With r2SCAN, we obtain for Hf2ZrGe2C2 [P-3m1, No. 164] a magnetization M of 0.00 μ_B/atom.

With r2SCAN, we obtain for Al2Cr3O12 [P21/c, No. 14] a magnetization M of 0.00 μ_B/atom.

Calculations on Ni9Al6Si10 [R3m] with r2SCAN yield a magnetization M of 0.00 μ_B/atom.

With r²SCANh, we obtain for Bi4Ge5O14(BO3)F [P1, No. 1] a magnetization M of 0.00 μ_B/atom.

With r²SCAN+rVV10, we obtain for BaHgZn3Te5 [P213, No. 198] a magnetization M of 0.00 μ_B/atom.

With PBEsol, we obtain for Nb3Se2S4 [P42/n, No. 86] a magnetization M of 0.00 μ_B/atom.

With r2SCAN, we obtain for Na2HgCd2Te4 [C2/c] a magnetization M of 0.00 μ_B/atom.

Calculations on Ac3Cu3P4 [R-3m, No. 166] with r2SCAN yield a magnetization M of 0.00 μ_B/atom.

Calculations on CsPt4Al4 [I422, No. 97] with r2SCAN yield a magnetization M of 0.00 μ_B/atom.

With r2SCAN, we obtain for Ca3SiO5 [Cm, No. 8] a magnetization M of 0.00 μ_B/atom.

Calculations on NdCuO3 [R-3c, No. 167] with r²SCAN+U (remark: 4f moments left out) yield a magnetization M of 0.00 μ_B/atom.

With r2SCAN, we obtain for YIrWO6 [Pna21, No. 33] a magnetization M of 0.00 μ_B/atom.